Computed values

Q: What does PBEsol give for Pt₅Ge (platinum germanide) (C2/m, monoclinic)?
A: The mean radius of the first coordination shell around the platinum site is 2.822 Å.